Relaxed structures from a DFT study of AlCpCl2 adsorbed on Al/Cu-terminated θ-CuAl2(101)

They can include metastable forms and reference structures, such as a clean host or a free molecule. Learned potentials proposed many of the starting structures, and made any amorphous part.

A slab (Al49C5Cl2Cu24H5), relaxed in rev-vdW-DF2 with the first 30 atoms held:
85
Lattice="12.0884 0 0 -3.0221 11.6434 0 0 0 22.5" pbc="T T F"
Al 3.979 2.763 6
Al 10.023 2.763 6
Al 0.957 6.644 6
Al 7.001 6.644 6
Al -2.065 10.525 6
Al 3.979 10.525 6
Cu 0 1.254 6.348
Cu 6.044 1.254 6.348
Cu 3.022 5.135 6.348
Cu 9.066 5.135 6.348
Cu 0 9.016 6.348
Cu 6.044 9.016 6.348
Al 0.957 3.626 6.696
Al 7.001 3.626 6.696
Al 3.979 7.507 6.696
Al 10.023 7.507 6.696
Al 0.957 11.388 6.696
Al 7.001 11.388 6.696
Al 2.065 1.235 7.896
Al 8.11 1.235 7.896
Al -0.957 5.116 7.896
Al 5.088 5.116 7.896
Al 2.065 8.997 7.896
Al 8.11 8.997 7.896
Cu 3.022 3.607 8.244
Cu 9.066 3.607 8.244
Cu 0 7.488 8.244
Cu 6.044 7.488 8.244
Cu 3.022 11.369 8.244
Cu 9.066 11.369 8.244
Al 5.07 2.075 8.602
Al 11.121 2.099 8.579
Al 2.042 5.958 8.589
Al 8.089 5.961 8.58
Al -0.994 9.839 8.589
Al 5.062 9.836 8.58
Al 7.004 3.583 9.726
Al 10.048 7.425 9.71
Al 0.953 11.323 9.742
Al 6.983 11.365 9.716
Al 0.975 3.568 9.762
Al 3.986 7.442 9.754
Cu 3.016 2.042 10.147
Cu 9.046 2.069 10.144
Cu 6.025 5.921 10.137
Cu 2.994 9.808 10.147
Cu -0.009 5.913 10.15
Cu 9.033 9.826 10.198
Al 0.975 0.499 10.507
Al 6.981 0.525 10.492
Al 3.982 4.373 10.502
Al 10.039 4.375 10.507
Al 0.981 8.237 10.511
Al 7.013 8.234 10.525
Al 11.096 1.986 11.627
Al -0.95 9.756 11.593
Al 5.033 9.752 11.579
Al 5.057 2.006 11.685
Al 8.055 5.838 11.655
Al 2.017 5.868 11.665
Cu 9.129 8.126 11.937
Cu 3.059 0.424 12.03
Cu 9.056 0.439 11.954
Cu 0.025 4.287 12.041
Cu 6.055 4.302 12.008
Cu 3.046 8.183 12.026
Al 1.681 2.515 12.341
Al 4.676 6.384 12.34
Al 7.685 10.354 12.332
Al 7.782 2.615 12.368
Al -1.352 6.355 12.357
Al 1.716 10.322 12.359
Al 8.498 0.448 14.224
H -2.171 11.275 14.216
H 8.63 8.871 14.304
C 8.185 9.845 14.529
C 8.918 11.097 14.614
Cl 8.345 2.685 14.791
Cl 3.602 11.231 14.922
C 6.963 10.011 15.216
C 11.158 0.367 15.294
H 6.209 9.243 15.382
H 11.414 1.405 15.502
C 6.891 11.368 15.656
H 9.265 0.056 16.476

A slab (Al49C5Cl2Cu24H5), relaxed in rev-vdW-DF2 with the first 30 atoms held:
85
Lattice="12.0884 0 0 -3.0221 11.6434 0 0 0 22.5" pbc="T T F"
Al 3.979 2.763 6
Al 10.023 2.763 6
Al 0.957 6.644 6
Al 7.001 6.644 6
Al -2.065 10.525 6
Al 3.979 10.525 6
Cu 0 1.254 6.348
Cu 6.044 1.254 6.348
Cu 3.022 5.135 6.348
Cu 9.066 5.135 6.348
Cu 0 9.016 6.348
Cu 6.044 9.016 6.348
Al 0.957 3.626 6.696
Al 7.001 3.626 6.696
Al 3.979 7.507 6.696
Al 10.023 7.507 6.696
Al 0.957 11.388 6.696
Al 7.001 11.388 6.696
Al 2.065 1.235 7.896
Al 8.11 1.235 7.896
Al -0.957 5.116 7.896
Al 5.088 5.116 7.896
Al 2.065 8.997 7.896
Al 8.11 8.997 7.896
Cu 3.022 3.607 8.244
Cu 9.066 3.607 8.244
Cu 0 7.488 8.244
Cu 6.044 7.488 8.244
Cu 3.022 11.369 8.244
Cu 9.066 11.369 8.244
Al 5.051 2.077 8.589
Al 11.107 2.074 8.581
Al 2.055 5.98 8.579
Al 8.093 5.956 8.602
Al -0.977 9.843 8.581
Al 5.064 9.84 8.589
Al 0.939 3.602 9.718
Al 6.999 3.561 9.742
Al 10.026 7.466 9.725
Al 0.982 11.308 9.712
Al 3.997 7.45 9.76
Al 7.009 11.325 9.755
Cu 9.039 2.045 10.147
Cu 6.04 5.924 10.146
Cu -0.02 5.952 10.144
Cu 9.047 9.804 10.137
Cu 2.99 2.065 10.198
Cu 3.014 9.795 10.15
Al 0.968 0.476 10.528
Al 7.027 0.474 10.51
Al 3.999 4.381 10.506
Al 10.006 4.406 10.494
Al 0.971 8.258 10.507
Al 7.004 8.256 10.502
Al 5.095 1.994 11.591
Al 11.079 1.994 11.586
Al 2.033 5.87 11.625
Al 8.082 5.889 11.685
Al -1.012 9.723 11.655
Al 5.04 9.75 11.666
Cu 3.084 0.367 11.94
Cu 9.091 0.423 12.028
Cu -0.007 4.324 11.956
Cu 6.084 4.307 12.028
Cu 3.047 8.169 12.041
Cu 9.077 8.185 12.006
Al 1.653 2.604 12.337
Al 4.709 6.403 12.337
Al 7.7 10.267 12.341
Al 7.757 2.557 12.359
Al -1.278 6.504 12.364
Al 1.67 10.239 12.356
H 3.914 3.555 14.173
Al -0.532 4.364 14.234
H 2.619 1.159 14.327
C 2.183 2.138 14.541
C 2.92 3.388 14.589
Cl -0.691 6.613 14.77
Cl 9.701 3.5 14.962
C 0.973 2.322 15.247
C 2.153 4.319 15.263
H 0.22 1.561 15.443
H 2.416 5.36 15.447
C 0.913 3.688 15.661
H 0.278 4.039 16.483

A slab (Al49C5Cl2Cu24H5), relaxed in rev-vdW-DF2 with the first 30 atoms held:
85
Lattice="12.0884 0 0 -3.0221 11.6434 0 0 0 22.5" pbc="T T F"
Al 3.979 2.763 6
Al 10.023 2.763 6
Al 0.957 6.644 6
Al 7.001 6.644 6
Al -2.065 10.525 6
Al 3.979 10.525 6
Cu 0 1.254 6.348
Cu 6.044 1.254 6.348
Cu 3.022 5.135 6.348
Cu 9.066 5.135 6.348
Cu 0 9.016 6.348
Cu 6.044 9.016 6.348
Al 0.957 3.626 6.696
Al 7.001 3.626 6.696
Al 3.979 7.507 6.696
Al 10.023 7.507 6.696
Al 0.957 11.388 6.696
Al 7.001 11.388 6.696
Al 2.065 1.235 7.896
Al 8.11 1.235 7.896
Al -0.957 5.116 7.896
Al 5.088 5.116 7.896
Al 2.065 8.997 7.896
Al 8.11 8.997 7.896
Cu 3.022 3.607 8.244
Cu 9.066 3.607 8.244
Cu 0 7.488 8.244
Cu 6.044 7.488 8.244
Cu 3.022 11.369 8.244
Cu 9.066 11.369 8.244
Al 5.071 2.079 8.585
Al 11.105 2.073 8.576
Al 2.039 5.96 8.591
Al 8.087 5.956 8.589
Al 5.08 9.844 8.61
Al -0.969 9.861 8.579
Al 0.973 3.547 9.708
Al 3.977 7.448 9.745
Al 9.999 7.502 9.706
Al 7.013 3.554 9.754
Al 0.979 11.328 9.758
Al 7.026 11.339 9.77
Cu 3.02 2.035 10.137
Cu 9.047 2.032 10.141
Cu 9.041 9.836 10.148
Cu -0.024 5.941 10.174
Cu 6.016 5.924 10.15
Cu 3.014 9.804 10.153
Al 0.975 0.496 10.509
Al 7.016 0.483 10.501
Al 10.022 4.349 10.52
Al 3.987 4.361 10.509
Al 0.964 8.27 10.51
Al 6.978 8.292 10.48
Al 11.093 1.977 11.63
Al 2.044 5.875 11.632
Al 8.055 5.886 11.582
Al -1.011 9.765 11.645
Al 5.05 1.984 11.656
Al 5.045 9.758 11.696
Cu 0.046 4.264 11.95
Cu 3.056 0.422 12.026
Cu 9.104 0.401 12.017
Cu 6.067 4.289 12.012
Cu 3.042 8.185 12.035
Cu 9.043 8.228 11.965
Al -1.357 6.468 12.241
Al 1.704 2.532 12.32
Al 7.702 2.483 12.348
Al 4.697 6.412 12.335
Al 1.664 10.274 12.35
Al 7.721 10.244 12.511
H 1.05 0.245 14.231
Al 8.841 7.756 14.251
Cl -1.248 6.404 14.559
H 10.47 0.158 14.704
C -2.507 11.078 14.725
Cl 7.325 6.358 14.934
C 8.156 10.997 14.897
H -0.867 9.715 15.314
C -1.929 9.951 15.286
C 7.863 9.818 15.603
C 9.101 9.117 15.818
H 6.881 9.488 15.936
H 9.24 8.371 16.607

A slab (Al49C5Cl2Cu24H5), relaxed in rev-vdW-DF2 with the first 30 atoms held:
85
Lattice="12.0884 0 0 -3.0221 11.6434 0 0 0 22.5" pbc="T T F"
Al 3.979 2.763 6
Al 10.023 2.763 6
Al 0.957 6.644 6
Al 7.001 6.644 6
Al -2.065 10.525 6
Al 3.979 10.525 6
Cu 0 1.254 6.348
Cu 6.044 1.254 6.348
Cu 3.022 5.135 6.348
Cu 9.066 5.135 6.348
Cu 0 9.016 6.348
Cu 6.044 9.016 6.348
Al 0.957 3.626 6.696
Al 7.001 3.626 6.696
Al 3.979 7.507 6.696
Al 10.023 7.507 6.696
Al 0.957 11.388 6.696
Al 7.001 11.388 6.696
Al 2.065 1.235 7.896
Al 8.11 1.235 7.896
Al -0.957 5.116 7.896
Al 5.088 5.116 7.896
Al 2.065 8.997 7.896
Al 8.11 8.997 7.896
Cu 3.022 3.607 8.244
Cu 9.066 3.607 8.244
Cu 0 7.488 8.244
Cu 6.044 7.488 8.244
Cu 3.022 11.369 8.244
Cu 9.066 11.369 8.244
Al 5.065 2.075 8.589
Al 11.106 2.079 8.591
Al 2.058 5.963 8.61
Al 8.097 5.981 8.579
Al -0.973 9.841 8.584
Al 5.061 9.835 8.575
Al 0.955 3.567 9.744
Al 6.977 3.62 9.706
Al 7.017 11.309 9.708
Al 10.046 7.447 9.758
Al 4.004 7.458 9.77
Al 0.969 11.316 9.754
Cu 6.019 5.955 10.148
Cu 3.003 9.794 10.141
Cu 9.064 9.797 10.137
Cu 2.993 2.043 10.15
Cu 9.043 2.06 10.175
Cu -0.007 5.923 10.153
Al 0.964 0.48 10.508
Al 7.001 0.467 10.519
Al 3.956 4.411 10.479
Al 10.03 4.389 10.51
Al 0.973 8.245 10.501
Al 7.02 8.258 10.509
Al 5.033 2.004 11.58
Al 11.11 1.994 11.632
Al 8.056 5.883 11.646
Al 5.05 9.739 11.629
Al 2.023 5.877 11.697
Al -0.994 9.746 11.656
Cu 9.113 0.383 11.95
Cu 3.045 0.408 12.011
Cu 0.02 4.304 12.035
Cu 6.022 4.347 11.965
Cu 3.061 8.163 12.017
Cu 9.101 8.185 12.025
Al 7.707 2.584 12.241
Al 1.675 2.531 12.334
Al 1.658 10.246 12.347
Al 7.748 10.294 12.32
Al -1.358 6.393 12.35
Al 4.702 6.365 12.51
Al 5.813 3.873 14.25
H 7.132 7.992 14.237
Cl 7.805 2.513 14.561
C 6.586 7.188 14.728
H 4.461 7.937 14.696
Cl 4.286 2.485 14.927
C 5.159 7.124 14.892
H 8.206 5.804 15.325
C 7.147 6.054 15.291
C 4.847 5.948 15.595
C 6.076 5.232 15.816
H 3.86 5.63 15.923
H 6.202 4.485 16.608

A slab (Al49C5Cl2Cu24H5), relaxed in rev-vdW-DF2 with the first 30 atoms held:
85
Lattice="12.0884 0 0 -3.0221 11.6434 0 0 0 22.5" pbc="T T F"
Al 3.979 2.763 6
Al 10.023 2.763 6
Al 0.957 6.644 6
Al 7.001 6.644 6
Al -2.065 10.525 6
Al 3.979 10.525 6
Cu 0 1.254 6.348
Cu 6.044 1.254 6.348
Cu 3.022 5.135 6.348
Cu 9.066 5.135 6.348
Cu 0 9.016 6.348
Cu 6.044 9.016 6.348
Al 0.957 3.626 6.696
Al 7.001 3.626 6.696
Al 3.979 7.507 6.696
Al 10.023 7.507 6.696
Al 0.957 11.388 6.696
Al 7.001 11.388 6.696
Al 2.065 1.235 7.896
Al 8.11 1.235 7.896
Al -0.957 5.116 7.896
Al 5.088 5.116 7.896
Al 2.065 8.997 7.896
Al 8.11 8.997 7.896
Cu 3.022 3.607 8.244
Cu 9.066 3.607 8.244
Cu 0 7.488 8.244
Cu 6.044 7.488 8.244
Cu 3.022 11.369 8.244
Cu 9.066 11.369 8.244
Al 5.07 2.079 8.585
Al 11.105 2.073 8.576
Al 2.04 5.96 8.591
Al 8.087 5.955 8.59
Al 5.08 9.844 8.61
Al -0.97 9.861 8.579
Al 0.973 3.547 9.708
Al 3.978 7.448 9.745
Al 9.998 7.502 9.706
Al 7.013 3.554 9.755
Al 0.978 11.329 9.759
Al 7.026 11.34 9.77
Cu 3.019 2.034 10.138
Cu 9.047 2.033 10.14
Cu 9.04 9.836 10.148
Cu -0.024 5.94 10.173
Cu 6.016 5.924 10.151
Cu 3.013 9.804 10.152
Al 0.973 0.497 10.51
Al 7.015 0.484 10.5
Al 3.987 4.36 10.508
Al 10.021 4.351 10.521
Al 0.962 8.27 10.51
Al 6.977 8.29 10.479
Al 11.091 1.977 11.631
Al 2.043 5.874 11.63
Al 8.056 5.886 11.587
Al -1.013 9.765 11.643
Al 5.049 1.983 11.657
Al 5.041 9.758 11.692
Cu 0.045 4.264 11.949
Cu 3.053 0.421 12.028
Cu 9.103 0.401 12.014
Cu 6.067 4.29 12.013
Cu 3.04 8.185 12.035
Cu 9.041 8.228 11.966
Al -1.348 6.478 12.236
Al 1.703 2.532 12.321
Al 7.701 2.483 12.347
Al 4.695 6.411 12.335
Al 1.663 10.273 12.35
Al 7.71 10.236 12.514
H 0.872 0.305 14.208
Al 8.856 7.755 14.253
Cl -1.205 6.437 14.55
H 10.311 0.071 14.745
C -2.627 11.109 14.713
Cl 7.377 6.324 14.944
C 8.047 10.952 14.923
H -0.901 9.835 15.256
C -1.976 10.014 15.256
C 7.836 9.76 15.633
C 9.115 9.126 15.814
H 6.882 9.377 15.99
H 9.315 8.386 16.596
